Computed values

PBE0 run on baddeleyite-type HfO2, (N_O–Nb_Hf) defect complex (remark: N_O–Nb_Hf(+6) may not be converged; N_O(+5) may not be converged) finished: association energy for N_O^{5+} + Nb_Hf^{1+} -> (N_O–Nb_Hf)^{6+} (positive if bound) = -0.88 eV